Simulation summary

With PBEsol, we obtain for the band of the rock of CH3 bonded to Si (the 2nd highest in wavenumber of 3 such; one mode per cell) at the reacting site after the step O-H* + SiMe3(NEt2) → O-SiMe2(NEt2)* + CH4 on a-SiO₂ surface at a coverage of 4.1 OH/nm² (1.5 nm² cell) (remark: not checked against measurements; one small patch, and a learned potential made the glass; the product may have lower forms; rough, from few k-points) a per-cell infrared absorption intensity summed over x and y in the surface plane of 11 km/mol. With LAK on r²SCAN geometries, we obtain for an O atom (bonded to 3 Ga; 3.34 Å from the defect) at an O vacancy holding one H (charge +1; as H on metal; the missing O was bonded to 2 Ga and 1 Zn; nearest metals Ga at 1.6 Å, Zn at 2.3 Å, Ga at 2.8 Å, Ga at 2.8 Å and Ga at 3.2 Å) in amorphous gallium-zinc oxide (5:1 Ga:Zn) (remark: such values missed their lab check; a learned potential made the glass) an oxygen-17 quadrupolar coupling C_Q of 5.18 MHz. Calculations on the HfSSe/ZrS₂ heterobilayer (HfSSe on top, ordered Se-Hf-S from the bottom) at the midpoint between the AbC AbC and AbC BcA stackings (sites lettered from the bottom, anions in capitals, strained to a common lattice) with rev-vdW-DF2 (remark: not checked against measurements; sensitive to the choice of valence shells) yield a total energy relative to the AbC AbC-stacked bilayer of 29.04 meV per unit cell and an interlayer distance between facing atomic planes of 3.131 angstrom. With r2SCAN, we obtain for an O atom (bonded to 3 In and 1 Zn; 3.44 Å from the defect) at an O vacancy (charge +2; the missing O was bonded to 3 In and 1 Zn; nearest metals In at 2.5 Å, In at 2.6 Å, Zn at 2.7 Å, In at 2.9 Å and In at 3.4 Å) in amorphous In-Ga-Zn oxide (In:Ga:Zn = 3:1:1) (remark: such values missed their lab check; a learned potential made the glass) an oxygen-17 quadrupolar coupling C_Q of 2.02 MHz and an electric-field-gradient (EFG) asymmetry η of 0.70.